clean (110) surface of In$_{0.5}$Ga$_{0.5}$As, recoil ejection of In from the surface, kick along the outward normal to the In atom, which has 3 In-As bonds to the surface and lies 0.71 Å below the highest atom, 1.46 nm² cell at 0 K, one trajectory after a recoil of 6.059 eV
functional: r²SCAN molecular dynamics
magnetization integrated over the atomic spheres of the In at 16.68 fs: 0.00 μB
magnetization integrated over the atomic spheres of the In at 35.16 fs: 0.00 μB
magnetization integrated over the atomic spheres of the In at 52.34 fs: 0.05 μB
magnetization integrated over the atomic spheres of the In at 74.9 fs: 0.01 μB
magnetization integrated over the atomic spheres of the In at 98.77 fs: 0.01 μB
magnetization integrated over the atomic spheres of the In at 119.97 fs: 0.01 μB